{"compound": "amorphous InGaZnO4 (cooled at 3 K/ps)", "system": "H atom (neighbours In at 1.81 Å (which has 4 O), Zn at 1.85 Å (4 O); nearest O at 2.48 and 2.63 Å) at an O vacancy holding two H (charge 0; as two H on metals; the missing O was bonded to 3 Ga; nearest metals Ga at 1.6 Å, Ga at 2.1 Å, Ga at 2.8 Å, Ga at 2.9 Å and Zn at 3.3 Å)", "method": "HSE06 on r²SCAN geometries", "remark": "such values missed their lab check, which had only other elements; a learned potential made the glass; includes a lasting rearrangement of the glass", "²H QCC (C_Q) [MHz]": 0.067, "asymmetry parameter of the nuclear quadrupole interaction": 0.05}